TiN(111) with a full layer of O in the places of the next N, and H on one O in three, carrying the product of O-H* + MoOF4 → O-MoOF3* + HF, H2 adsorbed, 0.93 nm² cell | rev-vdW-DF2//r2SCAN+rVV10 (remark: not checked against measurements) | adsorption energy for molecular (undissociated) adsorption, negative if favourable: -0.11 eV
amorphous HfO2 with no terminating surface groups, tricarbonyl(trimethylenemethane)ruthenium adsorbed on a full inhibitor layer of (dimethylamino)trimethylsilane (bound by SiMe3(NMe2) → SiC3H9* + C2H6N*; 0.8 per nm²), 1.19 nm² cell | optB88-vdW//r2SCAN+rVV10 (remark: not checked against measurements; one patch of a glass that a learned potential made) | adsorption energy for molecular (undissociated) adsorption, negative if favourable: -1.19 eV